First-principles data

compound & space group & method & remark & result \\
\hline
CuGa$_2$AsTe$_2$ & No. 119 & r2SCAN+rVV10 & - & lattice contribution to the thermal conductivity along a at room temperature (Boltzmann transport, r2SCAN functional) 16.02 W/(m·K); b-axis lattice thermal conductivity at room temperature from the Boltzmann transport equation with r2SCAN 16.02 W/(m·K); lattice thermal conductivity κ$_L$ in the c direction at room temperature from the phonon BTE with the r2SCAN functional 9.88 W/(m·K); phonon mean free path at 50% cumulative lattice thermal conductivity at room temperature (BTE, r2SCAN) 113.3 nm; mean κ$_{lat}$ at room temperature with no phonon–isotope scattering (r2SCAN phonon BTE) 14.38 W/(m·K); τ$_{4ph}$⁻¹/τ$_{tot}$⁻¹ for heat-carrying modes (r2SCAN-BTE, T = 300 K) 14.0 % \\
Y$_2$AgTe & No. 63 & DFT-r2SCAN & without scattering by electrons; metallic, and in good metals electrons carry most of the heat; the lattice part leaves out scattering by electrons, so may be too high & lattice contribution to the thermal conductivity along a at room temperature (Boltzmann transport, r2SCAN functional) 4.44 W/(m·K); b-axis lattice thermal conductivity at room temperature from the Boltzmann transport equation with r2SCAN 1.67 W/(m·K); lattice thermal conductivity κ$_L$ in the c direction at room temperature from the phonon BTE with the r2SCAN functional 5.11 W/(m·K); mean κ$_{lat}$ at room temperature with no phonon–isotope scattering (r2SCAN phonon BTE) 3.77 W/(m·K); r2SCAN Boltzmann-transport lattice thermal conductivity κ$_l$ along the best-conducting direction at room temperature 5.11 W/(m·K) \\
Li$_2$EuSiS$_4$ & No. 121 & DFT-r2SCAN & without scattering by spins & lattice contribution to the thermal conductivity along a at room temperature (Boltzmann transport, r2SCAN functional) 3.10 W/(m·K); b-axis lattice thermal conductivity at room temperature from the Boltzmann transport equation with r2SCAN 3.10 W/(m·K); lattice thermal conductivity κ$_L$ in the c direction at room temperature from the phonon BTE with the r2SCAN functional 2.76 W/(m·K); mean κ$_{lat}$ at room temperature with no phonon–isotope scattering (r2SCAN phonon BTE) 3.04 W/(m·K); r2SCAN Boltzmann-transport lattice thermal conductivity κ$_l$ along the best-conducting direction at room temperature 3.10 W/(m·K) \\
ordered CuIn$_{0.5}$Al$_{0.5}$O$_2$ & No. 164 & DFT-r2SCAN & - & lattice contribution to the thermal conductivity along a at room temperature (Boltzmann transport, r2SCAN functional) 12.48 W/(m·K); b-axis lattice thermal conductivity at room temperature from the Boltzmann transport equation with r2SCAN 12.48 W/(m·K); lattice thermal conductivity κ$_L$ in the c direction at room temperature from the phonon BTE with the r2SCAN functional 22.86 W/(m·K); phonon mean free path at 50% cumulative lattice thermal conductivity at room temperature (BTE, r2SCAN) 72.9 nm; mean κ$_{lat}$ at room temperature with no phonon–isotope scattering (r2SCAN phonon BTE) 16.19 W/(m·K); τ$_{4ph}$⁻¹/τ$_{tot}$⁻¹ for heat-carrying modes (r2SCAN-BTE, T = 300 K) 10.9 % \\